First-principles data

CuHg2AlTe4 (Pmn21) | HSE06 hybrid DFT | computed band gap 1.01 eV
ordered Mg₀.₅Zn₀.₅Te (#122) | HSE06 hybrid DFT | computed band gap 2.79 eV